First-principles data

We ran GGA-PBEsol on a Ga₂Al₃PAs₄(11-20) slab (R3m) (film 8.0 angstroms in thickness) and found that its electron affinity is 4.28 eV.

We ran GGA-PBEsol on a neutral native copper interstitial (Cuᵢ) in CuMnTe₂ (P-4m2) (32-site supercell) and found that its DOS within ~0.4 eV of E_F is 0.384 states/eV per atom, its spin polarization near the Fermi level is 72.13 %, its total spin moment m_s of the cell is 33 μ_B and its largest local spin magnetic moment μ_spin is 3.937 μ_B.

We ran DFT-LDA on Sn₄CdHg₃Se₈ (R3m) and found that its conduction-band effective mass is 0.40 m_e.

When FeSi-type PtAl is calculated with RPA@r2SCAN, the formation energy from the elements is -1.09 eV per atom. Experiment gives it a formation enthalpy of -47.95 kcal/mol (298 K).

When the (001) surface of PbPo (Fm-3m) (6.6 Å film) is calculated with rVV10, the electron affinity is 3.64 eV.

When MgLa₂ (Cmcm) is calculated with PBEsol+D3(BJ), the DOS within ~0.2 eV of E_F is 1.256 states/eV per atom.

When a tin substitutional on titanium (Sn(Ti)) in TiS₂ (I4₁/amd) (1 out of 8) is calculated with GGA-PBEsol, the a is 6.895 Å, the c-axis lattice parameter is 9.736 Å, the average distance from the dopant site to its 6 nearest neighbors is 2.557 Å and the volume change per atom is 3.999 %.

When an indium substitutional on palladium (In(Pd)) in cubic PdSe₂ (1 out of 8) is calculated with SOGGA (remark: doubtful), the ΔE_sub is 0.59 eV.

We ran GGA-PBEsol on a neutral scandium-on-aluminum antisite (Sc(Al)) (site 1 of 2) in Sc₅Al₃ (P4/mmm) (32-site supercell) and found that its DOS within ~0.4 eV of E_F is 0.967 states/eV per atom.

When an arsenic substitutional on silicon (As(Si)) in tetragonal YSi₂ (1 out of 20) is calculated with HISS, the DOS within ~0.4 eV of E_F is 0.335 states/eV per atom.

When an indium substitutional on zinc (In(Zn)) (site 1 of 5) in CdZn₅SSe₅ (P3m1) (1 out of 15) is calculated with SOGGA, the ΔE_sub is 1.40 eV.

We ran optB88-vdW on a Pd₄SiP(110) slab (I4₁/amd) (film 4.0 angstroms in thickness) and found that its work function is 5.01 eV.